{"formula": "dissociation of adsorbed CH2CCH2 into adsorbed CH2CCH and H on the Al/Rh-terminated RhAl(110) surface", "xc": "r2SCAN+rVV10//rev-vdW-DF2", "remark": "the same calculation in rev-vdW-DF2 missed its lab check", "reaction barrier measured from the adsorbed reactant [eV]": 0.76, "apparent activation energy relative to the gas-phase reactant [eV]": -1.04}